First-principles data

Q: What does DFT (LDA) give for gallium on the mercury site in HgGeSe (P3m1, no. 156) (with 16.7% gallium)?
A: The near-Fermi-level density of states (DOS, window half-width ≈ 0.4 eV) is 0.282 states/eV per atom.

Task: estimate the DFT-r2SCAN result for a neutral lanthanum vacancy (site 3 of 3) in intermetallic La7Ir3 (P63mc, no. 186) (40 atoms per supercell).
Answer: near-Fermi-level density of states (DOS, window half-width ≈ 0.4 eV) 1.008 states/eV per atom

Q: What does DFT-PBEsol give for Ba2CoN2 (C2/m) (remark: without LO-TO splitting)?
A: The highest optical phonon frequency at Γ is 695 1/cm.

Q: What does DFT-HSE06 give for a (110)-oriented surface of rubidium gallium iodide Rb4GaI5 (I4, no. 79) (15.9-Å-thick slab)?
A: The valence band maximum below the vacuum level is 5.1 eV.

Q: What does r2SCAN+rVV10 give for a (101)-oriented surface of niobium ruthenium silicide NbRu5Si4 (P4/mmm, no. 123) (8.6-Å-thick slab) (remark: doubtful)?
A: The near-Fermi-level density of states (DOS, window half-width ≈ 0.2 eV) is 0.473 states/eV per atom.

Task: estimate the DFT-PBEsol result for the strontium magnesium aluminum nitride SrMg2Al2N4 (Cm, no. 8).
Answer: calculated band gap 2.4 eV

Q: What does DFT-PBEsol give for the fcc Ni (110) surface (12.2-Å-thick slab)?
A: The near-Fermi-level density of states (DOS, window half-width ≈ 0.2 eV) is 1.744 states/eV per atom, the spin polarization near the Fermi level is -81.72 % and the largest local spin magnetic moment μ_spin is 0.753 μB.

Task: estimate the DFT-HSE06 result for the ordered Mg0.4Cd0.6S0.8Te0.2 (11-20) surface (R3m, no. 160) (4.2-Å-thick slab).
Answer: E_vac − E_CBM 3.3 eV

Q: What does r2SCAN+rVV10 give for a neutral palladium antisite on the magnesium site in intermetallic MgScPd6 (P4/mmm, no. 123) (32 atoms per supercell)?
A: The near-Fermi-level density of states (DOS, window half-width ≈ 0.4 eV) is 0.798 states/eV per atom.

Task: estimate the DFT-HSE06 result for Y2Si2O7 (P21/m).
Answer: calculated maximum gap around the Fermi energy 7.072 eV and calculated E_gap (HOMO-LUMO) 7.072 eV

Q: What does HISS give for a neutral phosphorus vacancy in chromium palladium phosphide CrPd5P (P4/mmm, no. 123) (28 atoms per supercell)?
A: The near-Fermi-level density of states (DOS, window half-width ≈ 0.4 eV) is 0.272 states/eV per atom, the spin polarization near the Fermi level is 0.32 %, the total magnetic moment per cell is 14.85 μB and the largest local spin magnetic moment μ_spin is 3.650 μB.

Task: estimate the PBE0 result for the gold aluminum sulfide AuAlS2 (P42/m, no. 84).
Answer: calculated maximum gap around the Fermi energy 4.889 eV and calculated E_gap (HOMO-LUMO) 4.889 eV